Task: estimate the PBEsol result for the Al-terminated θ-CuAl2(110) / about 5 Å of melt-quenched TiN / Al-terminated θ-CuAl2(110) junction (the lowest in energy of 3 small samples, listed from the bottom up, close-packed rows parallel) (remark: the same calculation in r2SCAN missed its lab check; a learned potential made the glass; the film has reacted with the leads).
Answer: rigid work of separation at the weakest rigid cut 2.69 J/m2, W_sep (relaxed) at the weakest rigid cut 2.58 J/m2, rigid work of separation (between the lower CuAl2 and the TiN) 3.07 J/m² and rigid work of separation (between the TiN and the upper CuAl2) 2.99 J/m²

Q: What does r2SCAN give for the hcp Ru(0001) / about 10 Å of melt-quenched TaN / fcc Cu(111) junction (the lowest in energy of 3 small samples, listed from the bottom up, matched at 12:13 surface cells, strained by up to 1.4%, each crystal's close-packed rows turned from the last one's by 16°) (remark: this method missed its lab check; a learned potential made the glass)?
A: The rigid work of separation at the weakest rigid cut is 2.73 J/m2, the W_sep (relaxed) at the weakest rigid cut is 2.25 J/m2, the unrelaxed work of separation of the lower Ru/TaN interface is 5.66 J/m2 and the unrelaxed Wad, TaN/upper Cu is 2.73 J/m2.

Task: estimate the PBEsol result for the fcc Cu(111) / about 10 Å of melt-quenched W5Si3 / fcc Cu(111) junction (the lowest in energy of 3 small samples, listed from the bottom up, close-packed rows parallel, the two leads twinned) (remark: the same calculation in r2SCAN missed its lab check; a learned potential made the glass).
Answer: rigid work of separation at the weakest rigid cut 3.19 J/m2, W_sep (relaxed) at the weakest rigid cut 2.80 J/m2, unrelaxed work of separation of the lower Cu/W5Si3 interface 3.19 J/m2 and unrelaxed Wad, W5Si3/upper Cu 3.65 J/m2

Task: estimate the r2SCAN result for bcc-Mo(110)/Ta2N/bcc-Mo(110) with a roughly 10 Å melt-quenched Ta2N layer (3-sample average of small cells, stacking order bottom to top, parallel close-packed rows) (remark: this method missed its lab check; a learned potential made the glass; the film has reacted with the leads; it has moments that may be an artifact).
Answer: rigid work of separation at the weakest rigid cut 5.01 J/m2 and W_sep (relaxed) at the weakest rigid cut 3.91 J/m2

Q: What does r2SCAN give for the fcc Cu(111) / about 15 Å of melt-quenched TiN / fcc Cu(111) junction (the lowest in energy of 3 small samples, listed from the bottom up, close-packed rows parallel, the two leads twinned) (remark: this method missed its lab check; a learned potential made the glass; the film is partly ordered)?
A: The rigid work of separation at the weakest rigid cut is 2.39 J/m2, the W_sep (relaxed) at the weakest rigid cut is 1.93 J/m2, the unrelaxed work of separation of the lower Cu/TiN interface is 2.39 J/m2 and the unrelaxed Wad, TiN/upper Cu is 2.54 J/m2.

Q: What does RPBE give for the bcc Mo(110) / about 7 Å of melt-quenched MoO2 / hcp Ru(0001) junction (the lowest in energy of 3 small samples, listed from the bottom up, matched at 14:15 surface cells, strained by up to 1.4%, each crystal's close-packed rows turned from the last one's by 11°) (remark: the same calculation in r2SCAN missed its lab check; a learned potential made the glass; the film has reacted with the leads)?
A: The rigid work of separation at the weakest rigid cut is 1.49 J/m2, the W_sep (relaxed) at the weakest rigid cut is 0.32 J/m2, the unrelaxed work of separation of the lower Mo/MoO2 interface is 6.82 J/m2 and the unrelaxed Wad, MoO2/upper Ru is 4.03 J/m2.

Q: What does RPBE give for the CsCl-type NiAl(110) / about 10 Å of melt-quenched TaN / CsCl-type NiAl(110) junction (ground state among 3 small samples only, first-named layer at the bottom, close-packed rows parallel across the stack) (remark: the same calculation in r2SCAN missed its lab check; a learned potential made the glass)?
A: The rigid work of separation at the weakest rigid cut is 2.73 J/m2, the W_sep (relaxed) at the weakest rigid cut is 1.62 J/m2, the rigid work of separation (between the lower NiAl and the TaN) is 2.94 J/m² and the rigid work of separation (between the TaN and the upper NiAl) is 2.73 J/m².

Task: estimate the PBEsol result for the hcp Ru(0001) / melt-quenched W2C (thickness ≈ 10 Å) / hcp Ru(0001) trilayer (ground state among 3 small samples only, first-named layer at the bottom, close-packed rows parallel across the stack) (remark: the same calculation in r2SCAN missed its lab check; a learned potential made the glass; the film has reacted with the leads).
Answer: rigid work of separation at the weakest rigid cut 5.81 J/m2, W_sep (relaxed) at the weakest rigid cut 5.20 J/m2, unrelaxed work of separation of the lower Ru/W2C interface 5.77 J/m2 and unrelaxed Wad, W2C/upper Ru 5.95 J/m2

Task: estimate the RPBE result for the fcc Rh(111) / melt-quenched TiN (≈ 15 Å) / fcc Rh(111) trilayer (energy minimum of 3 small configurations, bottom-up stacking, close-packed rows parallel, lead orientations aligned) (remark: the same calculation in r2SCAN missed its lab check; a learned potential made the glass; the film is partly ordered).
Answer: rigid work of separation at the weakest rigid cut 2.83 J/m2, W_sep (relaxed) at the weakest rigid cut 2.70 J/m2, unrelaxed work of separation of the lower Rh/TiN interface 4.63 J/m2 and unrelaxed Wad, TiN/upper Rh 4.06 J/m2